DFT results

Cs3MnZr7Cl20 in R-3c; r2SCAN+rVV10; energy separation between the two highest valence bands: 0.00 eV
HgCaBaP2 in Cmc2_1, #36; r2SCAN+rVV10; energy separation between the two highest valence bands: 0.11 eV
Cs1 Po4 Rb2 Ta1 in I-42m, no. 121; r2SCAN+rVV10; energy separation between the two highest valence bands: 0.07 eV
Sc3AlO6 in R-3; r2SCAN; energy separation between the two highest valence bands: 0.00 eV
Tl4La3YS8 in R-3m; r2SCAN+rVV10; energy separation between the two highest valence bands: 0.38 eV
Cd1 I1 O4 Tc1 in C2/m, no. 12; r2SCAN; energy separation between the two highest valence bands: 0.39 eV
Ba2 La3 Nb1 O15 Ti3 in P3c1, no. 158; r2SCAN; energy separation between the two highest valence bands: 0.00 eV
C<sub>7</sub>H<sub>8</sub>O<sub>3</sub> in P-1, no. 2; r2SCAN+rVV10; energy separation between the two highest valence bands: 0.20 eV